Simulation summary

Compound & System & Method & Remark & Calculated electronic band gap of the thin slab in the transition structure, with surface states included [eV] \\
\hline
α-cristobalite SiO2(101) with 4.9 single silanols per nm² & etch step (*O)SiF3 + HF(g) + H2O(g) → *OH + H2O(g) + SiF4(g) (HF breaking the last Si-O back bond, with H2O as the proton's relay), 1.63 nm² cell & r²SCAN+rVV10 & the saddle covers only a later part of the step; the saddle covers only part of the step & 6.67 \\